Calculated properties

HfZrO4 (Pc), Y on Hf's site next to interstitial H, polar orthorhombic phase, Hf and Zr in alternate (001) planes, charge +1, spin 1/2, about C1 symmetry, nucleus: Zr with 7 O at 2.09 to 2.27 Å, 2.11 Å from the atom with the most spin; hybrid DFT (HSE06) (remark: the isotropic part lacks core polarization); b(⁹¹Zr) (axial hf coupling, A∥ = a + 2b) 0.38 MHz